Calculated properties

compound, case, functional, remark, result
glassy InGaZnO4, "Ga atom (bonded to 5 O at 1.88 to 2.00 Å), quenched, defect-free, sample ID 6", r2SCAN, such values missed their lab check; a learned potential made the glass, ⁷¹Ga quadrupolar coupling constant C_Q 16.6 MHz; electric-field-gradient (EFG) asymmetry η 0.62
amorphous Al2O3 with 7.2 F per nm², "reaction Al* + F* + Si(CH3)3(OCH3)(g) → Al(OCH3)* + SiF(CH3)3(g) at a top Al atom (originally bonded to 2 O and 2 F), 1.11 nm² cell", r²SCAN+rVV10, "not checked against measurements; one patch of a glass that a learned potential made; the surface is metastable, as it has a lower form", ΔE of ligand uptake -0.46 eV
gaseous ZrCpH3, -, PBE0-D3(BJ), -, "μ 1.53 D; HOMO eigenvalue -7.66 eV; calculated HOMO–LUMO gap 6.00 eV; ZPE 267.6 kJ mol⁻¹; molar entropy under standard conditions of pressure, 298 K 350 J/(mol K); ω of the strongest IR band (harmonic) 1614 cm^-1"
"aqueous conversion of [ZrF(H2O)7]³⁺ (dodecahedral, singlet) to [ZrF(H2O)6]³⁺ (capped octahedral, singlet)", water in the balanced reaction taken as liquid, PBE0-D3(BJ)/SMD//B3LYP-D4 with no outer waters, not checked against measurements, ΔG°(25 °C) 4.1 kJ mol⁻¹
"Al(N(CH3)2)Cl dissociation to Al(N(CH3)2) + Cl on γ-TiAl(110) (Al-terminated, all species adsorbed)", -, r²SCAN+rVV10//rev-vdW-DF2, this method puts whole depositions too far uphill; the slab's lower magnetic state isn't used, "energy change of the surface reaction, each species adsorbed on its own 0.92 eV"
atomic F adsorbed on α-cristobalite SiO2(101) with 4.9 Si-H per nm², 0.61/nm² coverage, r²SCAN+rVV10, "not checked against measurements; at best metastable, as a reacted form is lower in r2SCAN+rVV10; a bond of the surface opens", "E_slab+ads − E_slab − E_ads,free -0.94 eV; adsorption energy per half F2 molecule consumed, free F2 as reference -0.08 eV"
amorphous phase of In-Ga-Zn-O with 5:1:3 cation stoichiometry, "O atom (bonded to 2 In and 2 Zn; 2.79 Å from the defect) at an O vacancy (charge 0; the missing O was bonded to 4 In; nearest metals In at 1.8 Å, In at 2.2 Å, In at 2.3 Å, In at 2.5 Å and In at 3.7 Å)", r2SCAN, not checked against measurements; a learned potential made the glass; with the core hole its sign may differ, "ΔEB(O 1s, initial state) with respect to the pristine-film O average 0.51 eV; change in the atom's initial-state O 1s binding energy on introducing the defect 0.18 eV"
dissociation of adsorbed Al(CH3CH(CH2)CH3)3Cl into adsorbed Al(CH3CH(CH2)CH3)3 and Cl on Al-terminated Al3Ta(110), -, harmonic transition-state theory on RPBE//rev-vdW-DF2, -, "log10 of the forward rate constant in s⁻¹ at 200 °C 9.1; log10 of the forward rate constant in s⁻¹ at 300 °C 9.8; log10 of the forward rate constant in s⁻¹ at 400 °C 10.3; log₁₀(k_−1/s⁻¹), reverse step, per site with θ = 1 for each reacting adsorbate, T = 300 °C 13.1"